Computed values

Calculations on CuAl5Te8 (F-43m) with r2SCAN+rVV10 yield a VBM-referenced center of mass of the occupied Te 5p partial DOS of -2.77 eV.
Calculations on C6H18Si2Te (C2/c) with r2SCAN+rVV10 yield a VBM-referenced center of mass of the occupied Te 5s partial DOS of -9.88 eV, a Te 5p orbital occupancy per atom of 4.5 and a VBM-referenced center of mass of the occupied Te 5p partial DOS of -1.13 eV.
With r2SCAN+rVV10, we obtain for Ga1 Sb1 a VBM-referenced center of mass of the occupied Sb 5p partial DOS of -3.07 eV.
With r2SCAN+rVV10, we obtain for Cl2 Se2 Sn3 (C2/m) a VBM-referenced center of mass of the occupied Cl 3p partial DOS of -3.79 eV.
Calculations on chalcopyrite AgGaSe2 with r2SCAN+rVV10 yield a VBM-referenced center of mass of the occupied Se 4p partial DOS of -3.01 eV.
With r2SCAN+rVV10, we obtain for PbPtI6 (C2/m) a VBM-referenced center of mass of the occupied I 5p partial DOS of -1.89 eV.
With r2SCAN+rVV10, we obtain for CsBiZn2Br8 (R-3) a VBM-referenced center of mass of the occupied Zn 3d partial DOS of -5.81 eV, a Br 4p orbital occupancy per atom of 5.5 and a VBM-referenced center of mass of the occupied Br 4p partial DOS of -1.73 eV.
With r2SCAN+rVV10, we obtain for C18H13BrS (P-1) a VBM-referenced center of mass of the occupied Br 4p partial DOS of -3.04 eV.
Calculations on Ga2 Mn1 S4 (I-42m) with r2SCAN meta-GGA yield a VBM-referenced center of mass of the occupied S 3p partial DOS of -2.94 eV.
Calculations on Bi2 Cl7 K1 (P-1) with r2SCAN+rVV10 yield a VBM-referenced center of mass of the occupied Cl 3p partial DOS of -1.42 eV.
Calculations on Bi3 Sb1 Se3 (P2_1/m) with r2SCAN+rVV10 yield a VBM-referenced center of mass of the occupied Sb 5p partial DOS of -2.25 eV, a Se 4p orbital occupancy per atom of 4.5 and a VBM-referenced center of mass of the occupied Se 4p partial DOS of -2.30 eV.
With r2SCAN+rVV10, we obtain for Ba1 Cu1 La1 S1 Se2 (Cmcm) a VBM-referenced center of mass of the occupied Cu 3d partial DOS of -1.56 eV, a Se 4p orbital occupancy per atom of 5.0, a VBM-referenced center of mass of the occupied Se 4p partial DOS of -2.08 eV, a S 3p orbital occupancy per atom of 5.0 and a VBM-referenced center of mass of the occupied S 3p partial DOS of -2.93 eV.
Calculations on Cs3LaBi2Se6 (C2/m) with r2SCAN+rVV10 yield a VBM-referenced center of mass of the occupied Bi 6s partial DOS of -9.67 eV, a Bi 6p orbital occupancy per atom of 2.2, a Se 4p orbital occupancy per atom of 4.9 and a VBM-referenced center of mass of the occupied Se 4p partial DOS of -1.29 eV.
With r2SCAN+rVV10, we obtain for I2 In1 K1 (P4/mmm) a VBM-referenced center of mass of the occupied I 5p partial DOS of -2.70 eV.
With r2SCAN+rVV10, we obtain for Cs4Bi2CdCl12 (R-3m) a VBM-referenced center of mass of the occupied Cd 4d partial DOS of -7.19 eV, a Cl 3p orbital occupancy per atom of 5.6 and a VBM-referenced center of mass of the occupied Cl 3p partial DOS of -1.79 eV.
Calculations on γ-GeTe with r2SCAN+rVV10 yield a VBM-referenced center of mass of the occupied Te 5p partial DOS of -3.27 eV.